{"compound": "La₅CuBi₃ intermetallic", "space_group": "P6₃/mcm, No. 193", "system": "substitutional silver impurity at the copper site (Ag_Cu), on 1 of 4 sublattice sites", "method": "BLYP", "remark": "doubtful: it includes the strain energy of another functional's geometry", "ΔE_sub [eV]": -0.18}
{"compound": "lanthanum copper oxide (La₂Cu₂O₅)", "space_group": "P4₂/m, No. 84", "system": "substitutional hafnium impurity at the lanthanum site (Hf_La), on 1 of 8 sublattice sites", "method": "PET-OMat-S (machine-learned potential)", "ΔE_sub [eV]": -0.08}